Calculated properties

Task: estimate the PBEsol result for the (101) Sn5Se7 surface [C2/m].
Answer: work function Φ 5.00 eV